Ge4 Si3 Ta1 (space group Pm, no. 6) | DFT (PBEsol) | DOS near EF (about ±0.2 eV): 0.517 states/eV per atom